First-principles data

When Cr3TeBr7 (P3m1) is calculated with r²SCAN+rVV10, the density is 4.77 g/cm³, the E_hull (compound itself excluded from the hull) is 12 meV/atom and the atomisation energy per atom is 3.17 eV atom⁻¹. When the potassium vanadium oxide KV3O5 (No. 4) is calculated with r²SCAN+U, the atomic volume is 12 Å3/atom. We ran hybrid DFT (HSE06) on the silver gold gallium fluoride Ag2AuGaF6 (No. 14) and found that its calculated direct gap Eg^dir is 2.88 eV. When the Os-Cu-Al compound OsCuAl2 (No. 67) is calculated with DFT (r2SCAN), the E_form is -0.4 eV atom⁻¹. We ran DFT (r2SCAN) on the Ti-Re-Fe-Al compound TiReFeAl (No. 216) and found that its maximum on-site magnetic moment is 2.47 μB, its μ_0M_s is 0.00 T, its abs((N_↑ − N_↓)/(N_↑ + N_↓)) at EF is 0.0 % and its magnetic energy difference ΔE = E_other − EFM (lowest-energy other order) is -7 meV per magnetic atom. When Na2H5B (No. 7) is calculated with DFT (r2SCAN), the E_hull (compound itself excluded from the hull) is 34 meV/atom. When CuRbBr2Cl3 (No. 15) is calculated with r²SCAN+rVV10, the density is 3.47 g/cm³, the E_hull (compound itself excluded from the hull) is 69 meV/atom and the atomisation energy per atom is 2.66 eV atom⁻¹. In experiments on RuP2 (loellingite, Pnnm), the density is 6.256 g/cm³ (298 K). We ran DFT (PBE) on the ruthenium phosphide RuP2 (No. 36) and found that its density is 6.27 g/cm³, its E_hull (compound itself excluded from the hull) is 333 meV/atom, its atomisation energy per atom is 4.87 eV atom⁻¹ and its N(EF) is 0.32 per eV per atom.